First-principles data

silanol-terminated alpha-cristobalite SiO2 (101) surface, 4.9 OH nm⁻², all single silanols, etch step H(g) → H (on its neighbour O), with none of the surface's bonds parted, though O-Si is stretched to 2.3 Å (the first reaction of H• near the Si-O back bond of (*O)2(*S)SiF; S in place of one of the site's O neighbours), in-plane supercell area: 1.63 nm2
functional: r²SCAN+rVV10
length of the O–H bond formed in the reaction, in the product geometry: 0.97 angstrom